DFT (PBEsol) run on rhodium cluster (3 atoms) on SiO2 (α-cristobalite, (101) surface, 4.9 NH2 per nm²), best structure from the search, no reaction with the substrate (remark: the same calculation in r2SCAN+rVV10 missed its lab check; rests on an intact structure that is metastable against reacting with the surface; the surface is metastable, as it has a lower form) finished: binding energy per atom against isolated adatoms (positive if bound) = 0.55 eV, energy per atom relative to the bulk metal = 3.15 eV, binding energy per atom against free atoms (positive if bound) = 3.53 eV
DFT (PBEsol) run on 4-atom Mn cluster on TiN(111) terminated by a complete F layer at the positions of the next N layer, best structure from the search, no reaction with the substrate (remark: the same calculation in r2SCAN+rVV10 missed its lab check; rests on an intact structure that is metastable against reacting with the surface; an idealized termination) finished: binding energy per atom against isolated adatoms (positive if bound) = 1.45 eV, energy to detach one atom as an isolated adatom = 2.45 eV, binding energy per atom against free atoms (positive if bound) = 1.56 eV, energy to split into adsorbed clusters of 2 and 2 atoms = 3.28 eV
r²SCAN+rVV10 run on cluster of 5 tungsten atoms on hydroxylated monoclinic HfO2(-111) with terminal and bridging OH densities of 2.3 and 2.3 per nm², best structure from the search, no reaction with the substrate (remark: this method missed its lab check; rests on an intact structure that is metastable against reacting with the surface) finished: binding energy per atom against isolated adatoms (positive if bound) = 2.77 eV, energy to detach one atom as an isolated adatom = 3.92 eV, energy per atom relative to the bulk metal = 3.21 eV, binding energy per atom against free atoms (positive if bound) = 5.14 eV, energy to split into adsorbed clusters of 3 and 2 atoms = 5.15 eV
rev-vdW-DF2 run on Bi_4 cluster on monolayer MoSe2, best structure from the search, no reaction with the substrate (remark: the same calculation in r2SCAN+rVV10 missed its lab check) finished: binding energy per atom against isolated adatoms (positive if bound) = 2.01 eV, energy to detach one atom as an isolated adatom = 3.25 eV, binding energy per atom against free atoms (positive if bound) = 2.41 eV, energy to split into adsorbed clusters of 2 and 2 atoms = 2.89 eV
r²SCAN+rVV10 run on supported Co_5 cluster on bare m-ZrO2(-111), best structure from the search, no reaction with the substrate (remark: this method missed its lab check; rests on an intact structure that is metastable against reacting with the surface) finished: binding energy per atom against isolated adatoms (positive if bound) = 1.12 eV, energy to detach one atom as an isolated adatom = 1.56 eV
DFT (PBEsol) run on a 6-atom Zn cluster on bare tetragonal W2N(001), of the β-Mo2N type, lowest form found, unreacted with the surface (remark: the same calculation in r2SCAN+rVV10 missed its lab check; the surface is metastable, as it has a lower form) finished: binding energy per atom against isolated adatoms (positive if bound) = 0.02 eV, energy to detach one atom as an isolated adatom = -0.27 eV, energy per atom relative to the bulk metal = -0.45 eV, binding energy per atom against free atoms (positive if bound) = 2.03 eV, energy to split into adsorbed clusters of 4 and 2 atoms = 0.64 eV, energy to split into adsorbed clusters of 3 and 3 atoms = 0.61 eV
r²SCAN+rVV10 run on a 6-atom Nb cluster on bare rutile TiO2(110), lowest form found, unreacted with the surface (remark: this method missed its lab check; rests on an intact structure that is metastable against reacting with the surface; depends on the slab's thickness) finished: binding energy per atom against isolated adatoms (positive if bound) = 0.73 eV, energy to detach one atom as an isolated adatom = 0.36 eV, energy per atom relative to the bulk metal = 1.30 eV, binding energy per atom against free atoms (positive if bound) = 5.46 eV, energy to split into adsorbed clusters of 4 and 2 atoms = 0.30 eV, energy to split into adsorbed clusters of 3 and 3 atoms = 2.00 eV
DFT (PBEsol) run on Sb_2 supported on the 0.5 ML (2×1) phase of O chemisorbed in the threefold hollows of W(110), best structure from the search, no reaction with the substrate (remark: the same calculation in r2SCAN+rVV10 missed its lab check) finished: binding energy per atom against isolated adatoms (positive if bound) = -0.04 eV, energy to detach one atom as an isolated adatom = -0.08 eV, binding energy per atom against free atoms (positive if bound) = 3.66 eV
HSE06+D3(BJ)//r²SCAN+rVV10 run on Mn_6 adsorbed on pristine β-Si3N4(0001), best structure from the search, no reaction with the substrate (remark: the same calculation in r2SCAN+rVV10 missed its lab check; the program warned about an electronic state; the surface is metastable, as it has a lower form; the flat form isn't level) finished: binding energy per atom against isolated adatoms (positive if bound) = -0.73 eV, binding energy per atom against free atoms (positive if bound) = 3.42 eV, energy to split into adsorbed clusters of 4 and 2 atoms = -1.09 eV
DFT (PBEsol) run on Al_2/1T-HfS2 (monolayer), best structure from the search, no reaction with the substrate (remark: the same calculation in r2SCAN+rVV10 missed its lab check) finished: binding energy per atom against isolated adatoms (positive if bound) = -0.08 eV, energy to detach one atom as an isolated adatom = -0.15 eV, energy per atom relative to the bulk metal = 1.03 eV, binding energy per atom against free atoms (positive if bound) = 2.78 eV
HSE06+D3(BJ)//r²SCAN+rVV10 run on 2-atom Mn cluster on Si(100)-(2×1):H with one H on each dimer atom, most stable structure found, including reactions with the surface (remark: the same calculation in r2SCAN+rVV10 missed its lab check; an atom lies within the surface; the lowest form lies wholly beneath the top layer; another search's cluster is lower in this method; it reacts with the surface, and a lower structure may well be missing) finished: binding energy per atom against isolated adatoms (positive if bound) = 0.25 eV, binding energy per atom against free atoms (positive if bound) = 1.04 eV
r²SCAN+rVV10 run on a 3-atom Ag cluster on monolayer 1T-SnS2, lowest form found, unreacted with the surface (remark: this method missed its lab check) finished: binding energy per atom against isolated adatoms (positive if bound) = 0.20 eV, energy to detach one atom as an isolated adatom = 0.88 eV, energy per atom relative to the bulk metal = 1.21 eV, binding energy per atom against free atoms (positive if bound) = 1.96 eV
r²SCAN+rVV10 run on NiAl(110)-supported Re_4 cluster (bare support), best structure from the search, no reaction with the substrate (remark: this method missed its lab check) finished: binding energy per atom against isolated adatoms (positive if bound) = 1.67 eV, energy to detach one atom as an isolated adatom = 3.10 eV, energy per atom relative to the bulk metal = 2.19 eV, binding energy per atom against free atoms (positive if bound) = 5.77 eV, energy to split into adsorbed clusters of 2 and 2 atoms = 3.73 eV
r²SCAN+rVV10 run on RuO2(110)-supported Mg_3 cluster (bare support), best structure from the search, no reaction with the substrate (remark: this method missed its lab check; rests on an intact structure that is metastable against reacting with the surface; the slab's magnetism may be an artefact) finished: binding energy per atom against isolated adatoms (positive if bound) = -0.11 eV, energy to detach one atom as an isolated adatom = -0.28 eV, energy per atom relative to the bulk metal = -1.60 eV, binding energy per atom against free atoms (positive if bound) = 3.42 eV
DFT (PBEsol) run on a 6-atom Mn cluster on bare β-Mo2N(001), lowest form found, unreacted with the surface (remark: the same calculation in r2SCAN+rVV10 missed its lab check; rests on an intact structure that is metastable against reacting with the surface) finished: binding energy per atom against isolated adatoms (positive if bound) = 0.42 eV, energy to detach one atom as an isolated adatom = 0.57 eV, binding energy per atom against free atoms (positive if bound) = 3.77 eV, energy to split into adsorbed clusters of 4 and 2 atoms = 0.93 eV, energy to split into adsorbed clusters of 3 and 3 atoms = 1.05 eV
r²SCAN+rVV10 run on a 3-atom Fe cluster on Pt(111), lowest form found, unreacted with the surface (remark: this method missed its lab check; includes a change of the slab's own moment; the program warned about an electronic state) finished: binding energy per atom against isolated adatoms (positive if bound) = -0.03 eV, energy to detach one atom as an isolated adatom = 0.03 eV, energy per atom relative to the bulk metal = 0.24 eV, binding energy per atom against free atoms (positive if bound) = 4.65 eV
rev-vdW-DF2 run on Rh_4 cluster on the clean wurtzite ZnO(10-10) surface, best structure from the search, no reaction with the substrate (remark: the same calculation in r2SCAN+rVV10 missed its lab check; the intact adatom is only metastable; its magnetic state differs between methods) finished: binding energy per atom against isolated adatoms (positive if bound) = 1.38 eV, energy to detach one atom as an isolated adatom = 1.87 eV
r²SCAN+rVV10 run on a 5-atom Fe cluster on Ag(111), lowest form found, unreacted with the surface (remark: this method missed its lab check) finished: binding energy per atom against isolated adatoms (positive if bound) = 0.91 eV, energy to detach one atom as an isolated adatom = 1.51 eV, energy per atom relative to the bulk metal = 1.55 eV, binding energy per atom against free atoms (positive if bound) = 3.34 eV, energy to split into adsorbed clusters of 3 and 2 atoms = 2.18 eV
RPBE run on a 4-atom Bi cluster on Ir(111), lowest form found, unreacted with the surface (remark: the same calculation in r2SCAN+rVV10 missed its lab check) finished: binding energy per atom against isolated adatoms (positive if bound) = -0.16 eV, energy to detach one atom as an isolated adatom = -0.32 eV, binding energy per atom against free atoms (positive if bound) = 3.48 eV, energy to split into adsorbed clusters of 2 and 2 atoms = -0.44 eV
DFT (PBEsol) run on ZrN(100)-supported Mg_5 cluster (bare support), best structure from the search, no reaction with the substrate (remark: the same calculation in r2SCAN+rVV10 missed its lab check; a larger cell may hold a lower, longer shape) finished: binding energy per atom against isolated adatoms (positive if bound) = 0.49 eV, energy per atom relative to the bulk metal = 0.15 eV, binding energy per atom against free atoms (positive if bound) = 1.56 eV, energy to split into adsorbed clusters of 3 and 2 atoms = 1.09 eV
rev-vdW-DF2 run on a 6-atom Zn cluster on hydroxylated α-Al2O3(0001), with 15.3 bridging OH per nm², lowest form found, unreacted with the surface (remark: the same calculation in r2SCAN+rVV10 missed its lab check) finished: binding energy per atom against isolated adatoms (positive if bound) = 0.15 eV, energy to detach one atom as an isolated adatom = 0.14 eV, energy per atom relative to the bulk metal = 0.78 eV, binding energy per atom against free atoms (positive if bound) = 0.32 eV, energy to split into adsorbed clusters of 3 and 3 atoms = 0.55 eV
r²SCAN+rVV10 run on a 2-atom Fe cluster on bare InP(110), lowest form found, including any reaction with the surface (remark: this method missed its lab check; an atom lies within the surface; the lowest form lies wholly beneath the top layer; it reacts with the surface, and a lower structure may well be missing) finished: binding energy per atom against isolated adatoms (positive if bound) = 0.07 eV, energy per atom relative to the bulk metal = 1.11 eV, binding energy per atom against free atoms (positive if bound) = 3.77 eV
DFT (PBEsol) run on a 6-atom Pd cluster on Rh(111), lowest form found, unreacted with the surface (remark: the same calculation in r2SCAN+rVV10 missed its lab check; a larger cell may hold a lower, longer shape) finished: binding energy per atom against isolated adatoms (positive if bound) = 0.47 eV, energy to detach one atom as an isolated adatom = 0.75 eV, energy per atom relative to the bulk metal = 0.25 eV, binding energy per atom against free atoms (positive if bound) = 4.19 eV, energy to split into adsorbed clusters of 4 and 2 atoms = 1.13 eV, energy to split into adsorbed clusters of 3 and 3 atoms = 1.14 eV